Simulation summary

Formula & Symmetry & Functional & Resistivity at 300 K [μΩ cm] \\
\hline
SrAl & Cmcm, orthorhombic & r²SCAN & 43.4 \\
BaRh2B2 & I4/mmm & r²SCAN & 25.3 \\
CaYPt2 & Amm2 & PBEsol & 13.6 \\
Ir$_{3}$Cu & Pmmm, orthorhombic & PBEsol & 11.1 \\